First-principles data

Task: estimate the r2SCAN result for a substitutional phosphorus impurity at the silicon site neighboring an oxygen vacancy defect in α-quartz SiO2 (q = -1, point group C1).
Answer: average P–O bond length over 2 bonds to the defect P 1.668 angstrom and net μ_spin 0 μB